Computed values

compound  case  functional  remark  adsorption energy before reaction (negative if bound) [eV]  reaction energy (from the separated reactants to the separated products) [eV]  reaction energy (from the separated reactants to the adsorbed products, before desorption) [eV]  desorption energy of the gaseous product [eV]
α-cristobalite SiO2(101) with 4.9 Q3 silanols (single Si-OH) per nm²  reaction O-VO(OiPr)2* + H → O-VO(OiPr)* + iPrOH (ligand's removal by a hydrogen atom; following O-H* + VO(OiPr)3 → O-VO(OiPr)2* + iPrOH; the grafted V is bonded to one O of the surface), 1.63 nm² supercell  rev-vdW-DF2//r2SCAN+rVV10  not checked against measurements  -0.06  -0.76  -1.80  1.04